We ran LAK on r2SCAN geometries on an O atom (bonded to 2 Ga and 1 Zn; 3.28 Å from the defect) at an O vacancy (charge +2; the missing O was bonded to 2 Ga and 1 Zn; nearest metals Zn at 2.5 Å, Ga at 2.9 Å, Ga at 2.9 Å, Zn at 2.9 Å and Ga at 3.1 Å) in non-crystalline Ga-Zn oxide of metal composition Ga:Zn = 1:1 (remark: such values missed their lab check; a learned potential made the glass; includes a lasting rearrangement of the glass; the sign means little, as η is near 1) and found that its C_Q(¹⁷O) is -4.96 MHz.

When a freestanding 1.16 nm thick membrane with (101) surface orientation, made of Al₃Hf in I4/mmm, No. 139 (D0₂₂ structure, 13 atomic layers, Al-terminated on both faces with the cut 0.90 Å above the next Al layer, 300 K, current along [010]) is calculated with r2SCAN (remark: not checked against measurements; partly reconstructed from the ideal cut), the width-normalized ballistic conductance at ΔEF = -0.2 eV is 6.99 G₀/nm, the width-normalized ballistic conductance at ΔEF = -0.1 eV is 6.72 G₀/nm, the width-normalized ballistic conductance at ΔEF = +0.1 eV is 5.12 G₀/nm and the width-normalized ballistic conductance at ΔEF = +0.2 eV is 4.79 G₀/nm.

We ran r2SCAN+rVV10 on the band of the Si-Si stretch of SiH2 bonded to two Si (mixed with the Si-Si stretch of SiH3 bonded to Si; one mode per cell) at the reacting site after the step Si2H6(g) → Si2H5* + H* (at an adatom and the nearest rest atom (bare Si and bare Si)) on clean Si(111)-2×2 with adatoms (1.5 nm² cell) (remark: the product may have lower forms) and found that its harm. freq. is 468 1/cm.

When the band of the antisymmetric Mo-F stretch of F bonded to Mo and Rh (the lower in wavenumber of 2 such; one mode per cell) at the reacting site after the step MoF6 → MoF5* + F* on uncovered (111) face of rhodium (1.0 nm² per periodic cell) is calculated with rev-vdW-DF2 (remark: the product may have lower forms), the bond length averaged over the stretching bonds is 2.035 Å.

We ran PW6B95-D3(BJ)//ωB97X-D3(BJ) (ωB97X-V for some structures) on the gas-phase silylation Ru(Me-amd)2(CO)2 + SiH2Cl2 → Ru(Me-amd)(SiHCl2)(CO)2 + HMe-amd (HMe-amd: N,N'-dimethylacetamidine, Me-amd: N,N'-dimethylacetamidinate) (remark: not checked against measurements) and found that its ΔrH(298 K) is -29.7 kJ/mol.

We ran r2SCAN+rVV10 on substitutional niobium on the antimony site (Nb_{Sb}) in BiSbTe₃ in P2/m, No. 10 (chemically ordered alloy) and found that its minimum Nb–Te interatomic distance in charge state +2 is 2.78 Å, its distance of the Nb atom from the lattice site, charge +2 is 0.09 Å, its minimum Nb–Te interatomic distance in charge state +1 is 2.84 Å, its distance of the Nb atom from the lattice site, charge +1 is 0.10 Å, its minimum Nb–Te interatomic distance in charge state 0 is 2.86 Å and its distance of the Nb atom from the lattice site, charge 0 is 0.09 Å.

We ran RPBE ΔSCF on r2SCAN+rVV10 geometries on a C atom (in CH3; bonded to 3 H, and to Si of the surface) of reacted AlMeCl2 (split into AlCl2 (on Co) and CH3 (on Si)) on CoSi₂(111) (bare, Si-Co-Si termination) (coverage 0.91 × 10¹⁴ cm⁻²) (remark: its lab check passed, but had no case like this; other products may be lower) and found that its C 1s binding energy (referenced to the Fermi level, calibrated to one measured line) is 283.08 eV.

We ran optB88-vdW//rev-vdW-DF2 on the reaction Al(N(CH3)2)2(acac)* → Al(N(CH3)2)(acac)* + N(CH3)2* on Al/Cu-terminated η2-CuAl(001) (axes b < c < a) (acac: acetylacetonate) (remark: the same calculation in rev-vdW-DF2 missed its lab check) and found that its transition-state energy relative to the adsorbed reactant is 0.48 eV and its transition-state energy relative to the gas-phase reactant is -2.95 eV.

We ran r2SCAN+rVV10//rev-vdW-DF2 on the cleavage of adsorbed SiHCl₃ to adsorbed SiCl₃ plus adsorbed H on Ru/Si-terminated CsCl-type RuSi(110) precovered to 16.5 Ru per nm² (slab cell with a surface area of 0.97 nm²) (remark: the same calculation in rev-vdW-DF2 missed its lab check on clean surfaces' barriers; the program warned about an electronic state; the saddle is mainly another motion than the bond's breaking) and found that its transition-state energy relative to the gas-phase reactant is -0.99 eV.

We ran r2SCAN+rVV10 on wurtzite Zn0.67Mg0.33O with Na on 8.33% of the cation sites and compensating vacancies on 4.17% of the O sites (stress-free, one quasi-random Zn28Mg16Na4O46 cell) and found that its cell volume normalised by the number of cation sites is 23.98 Å3, its axial ratio is 1.583 and its mean wurtzite u value is 0.3902.

When the complex formed by substitutional chlorine on the oxygen site and substitutional silicon on the aluminum site (Cl_{O}–Si_{Al}) in α-Al₂O₃ in R3̄c, No. 167 (charge -1, spin 1/2, about C1 symmetry, nucleus: Cl with 3 Al at 2.13 to 2.22 Å, part of the defect, 2.71 Å from the atom with the most spin) is calculated with HSE06, the site spin magnetisation (Voronoi-cell integration) is 0.071 electrons, the atomic s spin population ρs (PAW sphere) is 0.005 electrons, the site-projected net spin of p character (PAW sphere) is 0.014 electrons and the integrated d spin density inside the atomic PAW sphere is 0.019 electrons.

We ran r2SCAN+rVV10 on a single bismuth atom on the (110) face of tungsten and found that its nearest-neighbor W distance at the saddle point of the minimum-barrier hop is 2.77 Å, its saddle-point height over the outermost atom of the clean surface, lowest-energy hopping path is 2.38 Å, its Bader charge at the saddle point for the most favorable hop is -0.12 e and its magnitude of the adatom's Hirshfeld spin moment at the transition state of the lowest-barrier hop is 0.00 μB.

When the gas-phase formation of PtH(CH₂CHCH₂) and GeH₃CH₂CHCH₂ from Pt(CH₂CHCH₂)₂ and GeH₄ via ligand exchange is calculated with ωB97M-V//ωB97X-D3(BJ) (remark: not checked against measurements), the ΔrH(298 K) is 118.3 kJ/mol, the molar Gibbs energy change on reaction at 100 °C and a pressure of 1 bar is 92.2 kJ/mol, the molar Gibbs energy change on reaction at 200 °C and a pressure of 1 bar is 85.4 kJ/mol, the molar Gibbs energy change on reaction at 300 °C and a pressure of 1 bar is 78.7 kJ/mol and the molar Gibbs energy change on reaction at 400 °C and a pressure of 1 bar is 71.9 kJ/mol.

We ran B3LYP-D4/C-PCM on the aqueous cleavage of the Si-O bond of Si(OH)2-O in the ring Si(OH)2O(SiH2O)2 (a cluster model of strained SiO2) by H2F3⁻ (3 further explicit waters, etchant at 1 mol/L, associative path) (remark: this method missed its lab check) and found that its increase in Gibbs energy at 25 °C across the pair of points setting the barrier in ωB97M-V is 52.6 kJ/mol.

We ran harmonic transition-state theory on optB88-vdW//rev-vdW-DF2 on N,N'-dimethylacetamidinate (Me-amd) dissociation Al(Me-amd)(CH₃)₂* → Al(CH₃)₂* + Me-amd* on Al/Sc-terminated Al₃Sc(111) (Me-amd: N,N'-dimethylacetamidinate) (remark: the same calculation in rev-vdW-DF2 missed its lab check on barriers) and found that its base-10 logarithm of the reactive sticking coefficient at 300 °C is -0.4.

We ran a mean-field microkinetic model on rev-vdW-DF2 (worse than guessing on published processes) on thermal ALD of Ti₅Si₃ on Si/Ti-terminated Ti₅Si₃(0001) using TiI₄, SiH₄ and H₂ in sequence (doses: 10 Pa for 2 s then 100 Pa for 10 s then 100 Pa for 10 s, with 5 s purges) (remark: this model missed its lab check; by-products leave only because the model's crowding weakens their binding; self-limited growth, off the film's composition) and found that its net GPC (Si, 200 °C) is 0.17 atoms/nm², its net GPC (Ti, 200 °C) is 0.17 atoms/nm², its net GPC (Si, 300 °C) is 3.6 atoms/nm², its net GPC (Ti, 300 °C) is 1.8 atoms/nm², its net GPC (Si, 400 °C) is 5.8 atoms/nm² and its net GPC (Ti, 400 °C) is 2.9 atoms/nm².

We ran harmonic transition-state theory on RPBE//rev-vdW-DF2 on SiH₃Cl* scission to SiH₂Cl* + H* over Ni-terminated δ-phase Ni₂Si (100) (lattice axes b < a < c) carrying 5.7 preadsorbed CO per nm² (slab cell with a surface area of 1.05 nm²) (remark: the layer rearranges into a higher form than its reference, and a lower one may exist; it may split as it lands) and found that its log10 of the forward rate constant in s⁻¹ at 200 °C is 12.2, its log10 of the forward rate constant in s⁻¹ at 300 °C is 12.5 and its log10 of the forward rate constant in s⁻¹ at 400 °C is 12.6.

We ran r2SCAN on HSE06 geometries on the complex formed by substitutional fluorine on the oxygen site and substitutional zinc on the tin site (F_{O}–Zn_{Sn}) in rutile O₂Sn in P4₂/mnm, No. 136 (q = 0, S = 1/2, approximate Cs symmetry) and found that its net spin magnetization summed over all F sites is 0.00 electrons, its net spin magnetization summed over all O sites is 1.02 electrons, its net spin magnetization summed over all Sn sites is -0.02 electrons and its net spin magnetization summed over all Zn sites is 0.00 electrons.

When SiGe (F-43m) with Mg on 6.25% of the Si sites (1.5×10²¹ cm⁻³) (ordered alloy, periodic array of neutral dopants, at the undoped r2SCAN lattice) is calculated with r2SCAN (remark: not checked against measurements), the average linear lattice strain if the cell were allowed to relax is 0.493 %, the dopant lattice expansion coefficient β = (Δa/a)/N is 3.37 Å3 and the computed band gap change due to dopant-induced lattice strain alone is 0.023 eV.

When SiH₂I₂(ads) → SiH₂I(ads) + I(ads) on Si-terminated tetragonal MoSi₂(112), (CH₃)₃CN-precovered at 2.4 nm⁻² (slab cell with a surface area of 1.65 nm²) is calculated with harmonic transition-state theory on RPBE//rev-vdW-DF2 (remark: the reactant is unbound in this method, so this means little), the log10 of the forward rate constant in s⁻¹ at 200 °C is -3.4, the log10 of the forward rate constant in s⁻¹ at 300 °C is -0.7 and the log10 of the forward rate constant in s⁻¹ at 400 °C is 1.3.

We ran HSE06 ΔSCF on an O atom (bonded to 2 Si at 1.65 Å with an angle of 143°; 1.7 Å from the defect's centre; at the interface) at a Si dangling bond (backed by two Si and one O) (charge 0; spin moment 1 μB; 0.6 Å into the Si from the interface) in a stack of HfSiO₄ on (001)-oriented Si (remark: atoms' shifts narrowly missed their lab check; one small model of the interface; the mean of any spin-split line) and found that its O 1s BE shift vs. the same atom without the defect is -0.09 eV.

We ran DD-r2SCAN on the complex formed by substitutional lanthanum on the hafnium site and substitutional yttrium on the hafnium site (La_{Hf}–Y_{Hf}) in ordered Hf₀.₅Zr₀.₅O₂ in Pc, No. 7 (ordered alloy, lowest-energy configuration for each charge state) (remark: not checked against measurements) and found that its algebraically smallest eigenvalue of Pij, the elastic dipole tensor, in the 0 charge state (positive if the crystal expands) is 24.7 eV, its intermediate eigenvalue of the elastic dipole tensor in charge state 0 (positive for lattice expansion) is 28.0 eV and its largest principal value of the elastic dipole tensor in charge state 0 (positive for lattice expansion) is 32.5 eV.

We ran r2SCAN on an O atom (bonded to 2 In and 2 Zn; 3.10 Å from the defect) at an O vacancy holding one H (charge +1; as H on metal; the missing O was bonded to 2 In and 1 Zn; nearest metals Zn at 1.9 Å, In at 2.2 Å, In at 2.6 Å, Zn at 2.7 Å and In at 3.3 Å) in amorphous In-Zn oxide (In:Zn = 5:1) (remark: such values missed their lab check; a learned potential made the glass; includes a lasting rearrangement of the glass) and found that its C_Q(¹⁷O) is -3.58 MHz and its ηQ is 0.63.

When the dissociation of adsorbed CH₃OH into adsorbed CH₂OH and H on (CH₃)₃CN-precovered Mo(321) (3.0 (CH₃)₃CN per nm²) (slab cell with a surface area of 1.67 nm²) is calculated with rev-vdW-DF2 (remark: this method missed its lab check on clean surfaces' barriers; the layer has a lower arrangement that the search missed; the layer rearranges into a higher form than its reference, and a lower one may exist; the search may have missed a lower arrangement of the layer; any barrier to entering the layer is left out), the transition-state energy relative to the gas-phase reactant is -0.02 eV.

When an N atom (bonded to 5 Ta of the surface) of reacted NF3 (split into N (on Ta) and 3 × F (on Ta)) on bare Ta(110) (coverage 0.81 per nm²) is calculated with r2SCAN ΔSCF on r2SCAN+rVV10 geometries (remark: not checked against measurements; other products may be lower), the shift in N 1s core ionisation energy (binding energy plus adsorbate-free surface work function) relative to nitrogen attached to 3 F in NF₃ gas is -12.02 eV, the N 1s binding-energy shift excluding final-state relaxation, with the pre-adsorption surface work function added (reference: N bonded to 3 F in gas-phase NF₃) is -6.79 eV and the final-state (FS) term of the N 1s CLS (ref. N bound to 3 F in NF₃ gas, adsorbate-free surface WF added) is -5.23 eV.

When substitutional selenium on the oxygen site (Se_{O}) in bixbyite In₂O₃ (M_tot = 0 μ_B at q = +6, M_tot = 1 μ_B at q = +5) is calculated with DD-r2SCAN (remark: it has rearranged away from the named sites; one charge is never the lowest (negative U); an unsure charge correction), the (6+/5+) charge transition level above the VBM is 1.42 eV and the (6+/5+) charge transition level below the CBM is 2.10 eV.

When interstitial O near the interface of SiO2 on the polar faces of Al0.25Ga0.75N (5.1 Å into the Al0.25Ga0.75N from interface 2, the N face, (000-1), of Al0.25Ga0.75N against SiO2, bonded to 2 Al + 2 Ga at charge +2, bonded to 3 Al at charge -2) is calculated with HSE06 (remark: one site in one model), the net spin moment of the cell at charge 0 is 0.00 μB, the distance from the O atom to its nearest bonded neighbor, N, in the 0 charge state is 1.437 Å and the intrinsic atomic orbital (IAO) partial charge of O in charge state 0 is -0.57 e.

When the reaction in which OH⁻ cleaves the Zr–N bond of ZrF₃-NH₂, a model fragment of an oxidised zirconium nitride surface, in an aqueous medium (explicit solvation by 3 extra waters, 1 molar etchant, hydrolytic mechanism) is calculated with LC-ωPBE-D3(BJ)/SMD//B3LYP-D4 (remark: this method missed its lab check; includes the metal's uptake of water; the metal may hold too few waters), the reactant-complex free energy at 25 °C, referenced to the free reactants is -185.2 kJ/mol, the G(TS) − ΣG(isolated reactants) for Zr–N bond cleavage at 25 °C is -134.8 kJ/mol and the Gibbs free energy of the product complex relative to the separated reactants at 25 °C is -176.1 kJ/mol.

We ran HSE06 on Eu-substituted polar orthorhombic HfO₂ with Eu on 18.8% of cation sites and 4.69% of the O sites vacant to compensate it (stress-free, one Hf₂₆Eu₆O₆₁ SQS, monodomain, 1 = long axis, 3 = polarization direction with fluorite as the nonpolar reference) (remark: not checked against measurements; the polar phase is strongly distorted; a more distorted form of the stress-free polar phase is lower; functionals disagree widely) and found that its piezoelectric stress constant e33 is -0.99 C m⁻².

When La on Hf's site in HfO2 in Pca21 (charge +1, spin 1, about C1 symmetry, nucleus: O with 3 Hf at 2.13 to 2.24 Å and 1 O at 2.29 Å, with the most spin) is calculated with r2SCAN on HSE06 geometries (remark: a lower, rearranged state exists; the defect's images may have set the spin's place; the electron may be partly the host's own; in a test radical the isotropic part was over 25% off the all-electron value), the ¹⁷O hyperfine coupling (Axx + Ayy + Azz)/3 is -40.1 MHz and the ¹⁷O dipolar hyperfine coupling T (A∥ = a_iso + 2T) is -41.6 MHz.

When interstitial N next to a vacancy of W in W5Si3 in I4/mcm (vacancy on the 16k W site, in a hole beside the vacant site) is calculated with RPBE + defect scattering theory (remark: not checked against measurements; spin-orbit coupling would change it), the orientationally averaged specific residual resistivity (dilute limit) is 61.2 μΩ cm per at.%.

We ran PBE0-D3(BJ)//ωB97X-D3(BJ) on gas-phase Cu(Me-amd) + Cl -> Cu(CH₃NC(CH₃)NCH₂) + HCl (Me-amd: N,N'-dimethylacetamidinate) (remark: the same calculation in ωB97M-V missed its lab check on activation energies; the saddle lies below the separated products) and found that its activation enthalpy at 298 K relative to the separated reactants on the doublet surface is -149.6 kJ/mol.